Calculations on orthorhombic Ba$_{4}$Mg$_{4}$AsP$_{3}$O$_{2}$ [Amm2] (under biaxial strain of -4.5% in the (010) plane) with hybrid DFT (HSE06) (remark: doubtful: two programs disagree under PBEsol) yield an energy relative to the unstrained cell of 42.65 meV/atom.
Calculations on LaAgN [P4/nmm] with MACE-MPA-0 (machine-learned potential) (remark: doubtful: it relaxed to a cell whose proportions differ from the given one's by over 8%) yield a formation energy of -0.65 eV/atom.